Simulation summary

compound & case & theory & remark & result \\
\hline
zinc blende gallium arsenide & Ga(As)-Si(As) associate, charge +1, spin 1, about Cs symmetry, nucleus: As with 4 Ga at 2.43 to 2.47 Å, 4.11 Å from the atom with the most spin, mean of 2 alike & DFT-HSE06 & the ground state is unsure & quadrupole coupling constant e²qQ/h of ⁷⁵As 21.8 MHz; EFG asymmetry parameter η 0.36; Voronoi spin population of the atom 0.051 electrons; PAW-sphere s spin population of the atom 0.002 electrons; p contribution to the site's PAW-sphere spin magnetisation 0.029 electrons; d-projected spin magnetization within the atom's PAW sphere 0.001 electrons \\
α-gallium nitride & As(N)-F(i) associate, charge 0, spin 1/2, about Cs symmetry, nucleus: As with 1 F at 2.15 Å and 4 Ga at 2.30 to 2.40 Å, part of the defect and with the most spin & DFT-HSE06 & this charge is never the stable one & quadrupole coupling constant e²qQ/h of ⁷⁵As 255 MHz; EFG asymmetry parameter η 0.02; Voronoi spin population of the atom 0.383 electrons; PAW-sphere s spin population of the atom 0.006 electrons; p contribution to the site's PAW-sphere spin magnetisation 0.246 electrons; d-projected spin magnetization within the atom's PAW sphere 0.010 electrons \\
4H-silicon carbide & As(Si)-Sc(Si) associate, 4H polytype, charge +1, spin 1/2, on the hexagonal site of Si and the quasi-cubic site of Si, about Cs symmetry, nucleus: As with 4 C at 1.88 to 1.94 Å, part of the defect, 5.11 Å from the atom with the most spin & DD-PBE0 on HSE06 geometries & - & quadrupole coupling constant e²qQ/h of ⁷⁵As -20.6 MHz; Voronoi spin population of the atom 0.000 electrons \\